crystal, symmetry, case, method, remark, result
Ba3Lu4O9, #146, -, HSE, -, HSE06 Fermi surface complexity factor for electrons 1; HSE06 conduction-band effective mass in the light-mass direction 0.37 m_0; HSE06 electron effective mass along the heaviest direction 0.63 m_0; minimum same-k energy spacing from the lowest conduction band to the next near the conduction band minimum in HSE06 0.79 eV; assured HSE06 conduction-band complexity factor 1; assured DOS mass md* for electrons from HSE06 0.50 m_0
Hf3SnO8, #2, -, r²SCAN, -, shear modulus G 84 GPa; Young's modulus 221 GPa
Ba3BiRu2O9, C2/c, (001) surface, r²SCAN, -, ionization energy 3.31 eV
Sm3AgSiS7, P63, -, HSE, 4f levels left out, calculated VBM–CBM gap 2.62 eV
BiInO4, P2/c, (111) surface, r2SCAN+rVV10, -, surface energy 1.17 J m⁻²
FeNi7, #225, -, r²SCAN, -, elongation of the equilibrium crystal habit 1; flatness of the equilibrium crystal shape 1; weighted surface energy γ̄ (Wulff shape) 2.313 J m⁻²; formation energy at a particle size of 5 nm 0.147 eV atom⁻¹; degree of sphericity of the equilibrium crystal habit 0.94
YNi4As2, #136, -, DFT-LDA, -, net magnetic moment μ 0.00 μ_B/atom
Mn5Al, #65, -, r²SCAN, -, ρ_calc 6.03 g/cm^3; energy relative to competing phases 25 meV atom⁻¹; energy of cohesion 3.39 eV atom⁻¹; electronic DOS g(EF) 0.65 per eV per atom